Calculated properties

- Co$_3$Si (P6$_3$/mmc, no. 194), nickel substituting for cobalt (Ni$_\text{Co}$), site fraction 1/18: DFT-LDA N(E) within ~0.4 eV of E$_F$ 1.390 states/eV per atom
- La$_5$Si$_3$O (P6$_3$/mcm, no. 193), chlorine substituting for oxygen (Cl$_\text{O}$), site fraction 1/4: BLYP N(E) within ~0.4 eV of E$_F$ 0.719 states/eV per atom
- ZrCuGe (I4/mmm, no. 139): DFT (PBEsol) N(E) within ~0.4 eV of E$_F$ 0.339 states/eV per atom
- WPd$_2$ (Immm, no. 71), neutral palladium antisite on the tungsten site (Pd$_\text{W}$), 27-atom supercell: DFT (PBEsol) N(E) within ~0.4 eV of E$_F$ 0.649 states/eV per atom
- ScRh2NiB (P4/mmm): WC N(E) within ~0.4 eV of E$_F$ 0.172 states/eV per atom
- CuAu-type NbIr, antimony substituting for iridium (Sb$_\text{Ir}$), site fraction 1/16: r²SCAN+SOC N(E) within ~0.4 eV of E$_F$ 0.714 states/eV per atom
- Fe$_2$Pt$_2$Ni$_3$ (I4/mmm, no. 139): r²SCAN-L N(E) within ~0.4 eV of E$_F$ 1.103 states/eV per atom, spin polarization around the Fermi energy -57.87 %, maximum site-projected spin moment 2.874 μB
- Au$_4$Ag$_3$Al (P4/mmm, no. 123): r²SCAN+D3(BJ) N(E) within ~0.4 eV of E$_F$ 0.259 states/eV per atom
- Sc4IrNi2Zn (R-3m), neutral Zn vacancy, 32-atom cell: WC N(E) within ~0.4 eV of E$_F$ 0.675 states/eV per atom
- ZrPtSi2 (Cmcm): HISS N(E) within ~0.4 eV of E$_F$ 0.177 states/eV per atom
- MgHfZn$_2$ (Fm$\bar{3}$m, no. 225): DFT (PBEsol) N(E) within ~0.4 eV of E$_F$ 0.334 states/eV per atom
- ScCoIn$_5$ (P4/mmm, no. 123), nickel substituting for cobalt (Ni$_\text{Co}$), site fraction 1/4: DFT (PBEsol) N(E) within ~0.4 eV of E$_F$ 0.426 states/eV per atom